Computed values

crystal	space group	system	theory	remark	result
a-InGaZnO4	-	In atom (bonded to 6 O; to 5 O without the defect; 3.35 Å from the defect) at an O vacancy (charge +2; the missing O was bonded to 3 In and 1 Zn; nearest metals Zn at 1.7 Å, In at 2.2 Å, In at 2.3 Å, Ga at 3.1 Å and Ga at 3.3 Å)	LAK on r²SCAN geometries	such values missed their lab check, which had only other elements; a learned potential made the glass; includes a lasting rearrangement of the glass	indium-115 quadrupolar coupling C_Q 207 MHz
intralayer N interstitial in free-standing monolayer 2H-MoTe2	-	-	rev-vdW-DF2	the same atoms are lower as another defect; not checked against measurements	binding energy of the free neutral atom to the sheet (positive if bound) 3.33 eV
F adatom defect in free-standing monolayer InSe	-	-	r²SCAN+rVV10	the same atoms are lower as another defect; not checked against measurements	E_f(q = 0), F2 gas reference -1.41 eV
one Nb atom on defect-free freestanding single-layer 1H-TaS2	-	-	r²SCAN+rVV10 on rev-vdW-DF2 geometries	this method missed its lab check; noisy, as this method makes the sheet falsely magnetic	binding energy at the most stable site, relative to the free atom (positive = bound) 5.94 eV; saddle-point energy for passing through, measured from the free-atom limit -2.71 eV
CoSi2	Fm-3m	W migration by the vacancy mechanism, on Co's site, paired with a vacancy of Co	r2SCAN meta-GGA	not checked against measurements; an upper bound; a lower path may be missing; activation energies built on it missed their lab check	3D migration barrier 2.43 eV; highest transition-state energy among the impurity hops, referenced to the ground-state impurity–vacancy complex 1.43 eV
oxygen vacancy close to the Si(001)–SiO2 interface in structural model 2	-	5.2 Å into the amorphous SiO2 from interface 1, at a site bonded to 2 Si	HISS	one site in one model; a metastable level in HSE06; the same calculation in HSE06 missed its lab check	defect level (+2/+1) above EV of silicon 0.67 eV
MoOI(a) → MoI(a) + O(a) on the Mo(321) facet	-	-	r²SCAN+rVV10//rev-vdW-DF2	this method puts whole depositions too far uphill	ΔrE for separately adsorbed species 0.07 eV
hydroxylated MgO(111), with 13.1 bridging OH per nm²	-	etch step *Mg + *OH + HCl(g) → *Mg-Cl + H2O(g) (HCl turning OH into H2O), 0.91 nm² cell	rev-vdW-DF2//r²SCAN+rVV10	not checked against measurements	overall reaction energy (isolated reactants to isolated products) -0.34 eV; energy of the adsorbed products relative to the separated reactants -0.79 eV; desorption energy of the gas-phase product 0.45 eV
H-containing amorphous SiBCN (8 at.% H, simulated as Si28B24N54C8H10)	-	one Kr atom, at one cell's bottleneck, in a ring of 5 Si, 4 B, 1 C and 8 N atoms, centred 1.68 Å from the nearest atom of the undisturbed glass, closest contact Kr to H 1.94 Å	PBE0-D3(BJ) on r²SCAN+rVV10 geometries	not checked against measurements; the glass is a bond-switching model	permeation activation energy EP (maximum along the most favorable pathway through the glass, measured from the free gas) 1.01 eV; diffusion barrier (highest point on the lowest-barrier path through the glass, relative to the lowest-energy site) 1.33 eV
hydroxylated rutile SnO2(110) at terminal and bridging OH coverages of 4.7 and 4.7 per nm²	-	reaction O-H* + InCl3 → O-InCl2* + HCl (first ligand exchange), 1.29 nm² cell	r²SCAN+rVV10	sensitive to the slab's thickness	change in zero-point energy on adsorption, before reaction 0.01 eV
dissociation of MoO2(NH2)Br2* into MoO2Br2* and NH2* on Mo/N-terminated β-Mo2N(001)	-	-	harmonic transition-state theory on r²SCAN+rVV10//rev-vdW-DF2	the same calculation in rev-vdW-DF2 missed its lab check on barriers; further bonds break past the saddle	decadic logarithm of the forward rate coefficient in s⁻¹ at 200 °C 6.7; decadic logarithm of the forward rate coefficient in s⁻¹ at 300 °C 7.8; decadic logarithm of the forward rate coefficient in s⁻¹ at 400 °C 8.5; base-10 logarithm of the per-site reverse rate constant in s⁻¹ at 300 °C and unit coverages 2.4
the reaction CH3C(O)O* + O* → CH2C(O)O* + OH* on Ru(10-11)	-	-	optB88-vdW//rev-vdW-DF2	the same calculation in rev-vdW-DF2 missed its lab check	activation energy relative to the separately adsorbed reactants 1.48 eV
Al-terminated (111) surface of CsCl-type NiAl with one N adatom per supercell	-	128 Å² surface cell	r2SCAN meta-GGA	not checked against measurements	k∥-conserving fraction of electron reflection 0.60; interband reflection probability of electrons 0.11
reaction Ta(N(CH3)2)(NH2)* → Ta(N(CH3)2)* + NH2* on N-terminated ε-TaN(10-11)	-	-	RPBE//rev-vdW-DF2	-	activation barrier relative to the adsorbed reactant 0.79 eV
formation of 2 O* from O2* on Rh(111) carrying 1.9 EtCp groups/nm²	-	1.57 nm² cell	r²SCAN+rVV10//rev-vdW-DF2	the same calculation in rev-vdW-DF2 missed its lab check on clean surfaces' barriers; the slab's lower magnetic state isn't used	activation barrier relative to the adsorbed reactant 0.13 eV; transition-state energy relative to the separately adsorbed products 2.59 eV
dissociative (e,2e) reaction of gas-phase SnCl3(OCH2CF3) leading to neutral SnCl2(OCH2CF3) and the Cl⁺ ion	-	-	ωB97M-V//ωB97X-D3(BJ)	not checked against measurements	thermodynamic threshold energy at 0 K 16.53 eV
clean (100) surface of TiN	-	reaction [C4H10N]* + Ru(tmm)(CO)3 → [C4H10N]Ru(tmm)(CO)2* + CO (Ru(tmm)(CO)3 = tricarbonyl(trimethylenemethane)ruthenium) at a full inhibitor layer of butylamine (bound by BuNH2 → C4H10N* + ½ H2; 5.6 per nm²), less one molecule per cell,, 1.78 nm² cell, gas at 10 Pa	transition-state theory on optB88-vdW//r²SCAN+rVV10	not checked against measurements; a higher saddle may lie on the way; a spectator ligand has slipped on or left its metal; an unconfirmed saddle; its electronic state is in doubt; the separated products may be too high; with estimated vibrations	lg(r_net / s⁻¹) per site, competing pathways excluded, T = 150 °C -21.2; lg(r_net / s⁻¹) per site, competing pathways excluded, T = 250 °C -17.6; lg(r_net / s⁻¹) per site, competing pathways excluded, T = 350 °C -15.2
orthorhombic antipolar ZrO2 (space group No. 61, Pbca) containing magnesium on 3.12% of its cation sites and charge-balancing oxygen vacancies on 1.56% of its O sites	-	clamped to the polar phase's (001) plane at -1% biaxial strain, in its own lowest orientation, one quasi-random Zr31MgO63 cell	HSE06 on r²SCAN+rVV10 geometries	not checked against measurements	theoretical band gap (counting any defect levels) 5.22 eV
MoSi2	I4/mmm	nickel diffusion via vacancies, on Si's site, paired with a vacancy of Si	optB86b-vdW on r²SCAN geometries	the same calculation in r2SCAN missed its lab check; may not be converged with the cell's size	extrinsic diffusion activation energy (fixed vacancy concentration) 0.75 eV
bare Cu(100)	-	ordered monolayer of the phosphonic acid C18H39O3P (R-PO(OH)2 → RPO3* + H2, R = octadecyl), 5.26 molecules per nm², 2 per cell	rev-vdW-DF2	-	tail gauche bond count 0 per cell; avg. no. of bonds to substrate 4.5 per molecule; mean bond length between adsorbate O and surface Cu 2.02 Å
gas-phase reaction SiBr4 + H2O → SiBr3(OH) + HBr	-	-	ωB97M(2)//PBE0-D3(BJ)	not checked against measurements; the barrier from the reactants' complex may be much higher	ΔH‡ (298 K), one step, relative to separated reactants 83.8 kJ/mol
amorphous Si3N4 with 4.3×10¹⁴ cm⁻² NH2 and 4.3×10¹⁴ cm⁻² NH	-	reaction N-H* + Ru(PhEt)(Et-chd) → N-Ru(Et-chd)(PhEt·H)* (Ru(PhEt)(Et-chd) = (1-ethyl-1,4-cyclohexadiene)(ethylbenzene)ruthenium) at a full inhibitor layer of acetic acid (bound by AcOH + NH2* → C2H3O2* + NH3; 4.3 per nm²), 1.16 nm² cell	r²SCAN+rVV10	not checked against measurements; crowded by its periodic images; its edge-sharing tetrahedra may be unusually reactive; one patch of a glass that a learned potential made; the slab has a lower form	activation energy from the adsorbed state 3.27 eV
gaseous SiH3(StBu)	-	name: (tert-butanethiolato)silane	B2GP-PLYP-D3(BJ)//ωB97X-D3(BJ)	not checked against measurements; the ion is at best metastable	EA_adiab -0.66 eV; vertical electron detachment energy of the anion 1.02 eV
SiH adlayer on the Ir(211) surface	-	1.09 nm² cell	optB88-vdW//rev-vdW-DF2	at best metastable in rev-vdW-DF2; a forced packing, past saturation	E_f per adsorbate at 16.4 nm⁻² (average, referenced to SiH4(g) and H2(g)) -0.90 eV
gaseous Mg(tBu)Cl⁺	-	doublet, cation of: (tert-butyl)chloromagnesium	ωB97X-D3(BJ)	-	zero-point energy correction 3.273 eV
adsorbed Zn cluster of size n = 4 on W(110)	-	unreacted with the surface	DFT (PBEsol)	the same calculation in r2SCAN+rVV10 missed its lab check	energy of the heaped or upright form less the flat-lying form 1.14 eV
the gas-phase dissociative ionization e⁻ + Sn(SiH3)3 → Sn(SiH3)2 + SiH3⁺ + 2 e⁻	-	-	ωB97M-V//ωB97X-D3(BJ)	not checked against measurements	thermodynamic threshold energy at 0 K 9.96 eV
Zn_Si in CsCl-type RuSi(110) (Ru/Si termination, site depth 2.1 Å)	-	-	rev-vdW-DF2	-	z(Zn) − z(top atoms of clean surface) -2.14 Å; off-center displacement of Zn 0.04 Å; r(Zn–nearest Ru) 2.53 Å; r(Zn–nearest Si) 2.89 Å; Bader effective charge of Zn 0.42 e; largest shift in a host atom's position 0.07 Å
gaseous PtO(OH)2	-	name: dihydroxooxoplatinum	ωB97X-D3(BJ)	-	zero-point energy correction 0.859 eV; lowest harmonic vibrational wavenumber 186 cm^-1; ω_max (harmonic) 3797 cm^-1
solid Cu2(C8H18Si2)2(C2O4) (C8H18Si2 has SMILES C[Si](C)(C)C#C[Si](C)(C)C, C2O4 has SMILES O=C([O-])C(=O)[O-])	-	molecular crystal, space group C2/c, 2 formula units per primitive cell	rev-vdW-DF2	-	mass per unit volume 1.407 g/cm³; unique-axis length 9.404 Å
antimony–lead neutral-atom pair in isolation	-	lowest electronic state found, relative to the separate atoms	scalar-relativistic LDA	not checked against measurements	pair interaction energy at an interatomic distance of 0.4 Å 8968.9 eV; pair interaction energy at an interatomic distance of 0.45 Å 6296.7 eV; pair interaction energy at an interatomic distance of 0.5 Å 4578.7 eV; pair interaction energy at an interatomic distance of 0.6 Å 2580.5 eV; pair interaction energy at an interatomic distance of 0.7 Å 1499.8 eV; pair interaction energy at an interatomic distance of 0.8 Å 906.9 eV
gaseous ZrEt	-	name: ethylzirconium	r²SCAN-D4//ωB97X-D3(BJ)	not checked against measurements	vertical electron detachment energy of the anion 0.71 eV